{"compound": "amorphous In-Ga-Zn oxide (In:Ga:Zn = 5:1:3)", "system": "O atom (neighbours Ga at 1.86 Å (which has 4 O), In at 2.10 Å (5 O), In at 2.27 Å (6 O); 2.73 Å from the defect) at an O vacancy (charge +2; the missing O was bonded to 1 In, 1 Ga and 2 Zn; nearest metals Zn at 2.0 Å, Zn at 2.3 Å, In at 2.6 Å, Ga at 2.9 Å and Ga at 3.2 Å)", "method": "r²SCAN", "remark": "such values missed their lab check; a learned potential made the glass; includes a lasting rearrangement of the glass", "C_Q(¹⁷O) [MHz]": -5.75, "quadrupole asymmetry parameter η": 0.80}
{"compound": "an O vacancy near the interface of amorphous HfO2 on amorphous InGaZnO4", "system": "0.7 Å into the amorphous HfO2 from interface 2, total charge +2, reaction: H in the O vacancy + H on a nearby anion → the vacancy + H2", "method": "r²SCAN + transition-state theory with a kT/h prefactor", "remark": "one path at one site in one model; not checked against measurements", "log10 of the ZPE-corrected reverse rate constant in s⁻¹ at 125 °C": 9.6, "log10 of the ZPE-corrected reverse rate constant in s⁻¹ at 400 °C": 11.2}